First-principles data

Within LDA, AuCuF6 [R-3, rhombohedral] (+1.5% shear strain between [0001] and [11-20]) (remark: doubtful: it relaxed to a cell whose proportions differ from the given one's by over 8%; without LO-TO splitting) is found to have a highest zone-center phonon frequency of 545 cm⁻¹.
Within r2SCAN, Ti2Pt [I4/mmm] (remark: without LO-TO splitting) is found to have a highest zone-center phonon frequency of 331 cm⁻¹.
Within rVV10, Pt5S3Se5Te2 [P3m1, trigonal] (-3% biaxial strain in the (0001) plane) (remark: without LO-TO splitting) is found to have a highest zone-center phonon frequency of 296 cm⁻¹.
Within PBEsol, ZrCr2 [Fd-3m, cubic] (on the lattice of TaCr2) (remark: without LO-TO splitting) is found to have a highest zone-center phonon frequency of 415 cm⁻¹.